Calculated properties

adsorbed H on H-precovered (12.7 nm⁻²) Si-terminated IrSi(011) (cell axes ordered b < a < c), 1.57 nm² of surface per periodic cell by rev-vdW-DF2 => closest H(ads)–Ir(surf) contact 1.60 angstrom